Simulation summary

formula	symmetry	case	theory	remark	substitutional energy [eV]
Ge4 Zr5	P6₃/mcm, hexagonal	Mo_Zr center (8-fold site), 1 in 20	PBEsol	doubtful	0.97
Br2 Lu1 S2 Sc1	-	Se_Br center (next to 2 Lu) in a sheet, 1 in 12	PBEsol	-	2.66